Calculated properties

## LaCoAs (I4_1md, #109)
SevenNet-l3i5 (machine-learned potential) results
elastic tensor component C44: 11.51 GPa
Poisson's ratio from the Hill-averaged bulk and shear moduli: 0.415
aggregate compressional wave velocity VP: 3.922 km/s
isotropic aggregate VS: 1.492 km/s
Debye temperature from elastic constants: 183.6 K

## Mg8Ag6AlSn (I4/mmm)
PET-OMAD-S (machine-learned potential) results
remark: doubtful: it relaxed to a cell whose proportions differ from the given one's by over 8%
elastic tensor component C44: 32.20 GPa
Poisson's ratio from the Hill-averaged bulk and shear moduli: 0.360
aggregate compressional wave velocity VP: 3.952 km/s
isotropic aggregate VS: 1.849 km/s
Debye temperature from elastic constants: 234.2 K